Computed values

LiMn₄N₄ [#87] by r2SCAN+DMFT at 600 K, paramagnetic → max. local √⟨m_z²⟩ (DMFT) 2.59 μB, DMFT spectral gap in the paramagnetic state 0.0 eV
HfVO₄ [#12] by PBEsol+DMFT at 600 K, paramagnetic → max. local √⟨m_z²⟩ (DMFT) 1.56 μB, maximum persistent local magnetic moment along one axis in the paramagnetic state (DMFT) 1.01 μB, calculated energy gap of the paramagnetic state from dynamical mean-field theory 0.64 eV
MnSn(PO4)2 [P21/m] by PBEsol+DMFT at 600 K, paramagnetic → max. local √⟨m_z²⟩ (DMFT) 4.88 μB, maximum persistent local magnetic moment along one axis in the paramagnetic state (DMFT) 4.86 μB, calculated energy gap of the paramagnetic state from dynamical mean-field theory 2.76 eV
GdTiO3 [Pnma] by PBEsol+DMFT at 600 K, paramagnetic → max. local √⟨m_z²⟩ (DMFT) 1.32 μB, maximum persistent local magnetic moment along one axis in the paramagnetic state (DMFT) 0.90 μB, calculated energy gap of the paramagnetic state from dynamical mean-field theory 0.55 eV
La₃NiAlS₇ [#173] by r2SCAN+DMFT at 600 K, paramagnetic → max. local √⟨m_z²⟩ (DMFT) 1.82 μB, maximum persistent local magnetic moment along one axis in the paramagnetic state (DMFT) 1.73 μB, calculated energy gap of the paramagnetic state from dynamical mean-field theory 2.39 eV
nickel(II) tungstate [#13] by PBEsol+DMFT at 600 K, paramagnetic → max. local √⟨m_z²⟩ (DMFT) 1.89 μB, maximum persistent local magnetic moment along one axis in the paramagnetic state (DMFT) 1.85 μB, calculated energy gap of the paramagnetic state from dynamical mean-field theory 3.22 eV [measured: band gap = 2.97 eV (wolframite)]
layered perovskite Sr2RuO4 [I4/mmm] by r2SCAN+DMFT at 600 K, paramagnetic → max. local √⟨m_z²⟩ (DMFT) 1.74 μB, maximum persistent local magnetic moment along one axis in the paramagnetic state (DMFT) 0.89 μB, calculated energy gap of the paramagnetic state from dynamical mean-field theory 0.0 eV
Li₄Ti₉O₂₀ [#88] by PBEsol+DMFT at 600 K, paramagnetic → max. local √⟨m_z²⟩ (DMFT) 1.19 μB, maximum persistent local magnetic moment along one axis in the paramagnetic state (DMFT) 0.00 μB
η-manganese(II) nitride [#139] by r2SCAN+DMFT at 600 K, paramagnetic → max. local √⟨m_z²⟩ (DMFT) 3.83 μB, maximum persistent local magnetic moment along one axis in the paramagnetic state (DMFT) 3.65 μB, DMFT spectral gap in the paramagnetic state 0.0 eV
Ba₂Mn₂O₅ [#74] by PBEsol+DMFT at 600 K, paramagnetic → max. local √⟨m_z²⟩ (DMFT) 3.97 μB, maximum persistent local magnetic moment along one axis in the paramagnetic state (DMFT) 3.87 μB, DMFT spectral gap in the paramagnetic state 0.0 eV
ZnNi₉O₁₀ [#2] by r2SCAN+DMFT at 600 K, paramagnetic → max. local √⟨m_z²⟩ (DMFT) 1.91 μB, maximum persistent local magnetic moment along one axis in the paramagnetic state (DMFT) 1.88 μB, calculated energy gap of the paramagnetic state from dynamical mean-field theory 4.6 eV
6H-Ba₃GdRu₂O₉ by PBEsol+DMFT at 600 K, paramagnetic → max. local √⟨m_z²⟩ (DMFT) 2.24 μB, maximum persistent local magnetic moment along one axis in the paramagnetic state (DMFT) 1.80 μB, calculated energy gap of the paramagnetic state from dynamical mean-field theory 0.0 eV